Simulation summary

When InGa2 (I4/mmm) is calculated with WC, the theoretical band-gap energy is 0.00 eV. When ordered Na0.5Li0.5ScS2 (P3m1) (-4.5% biaxial strain in (0001), no Poisson relaxation) is calculated with PBEsol, the theoretical band-gap energy is 0.88 eV.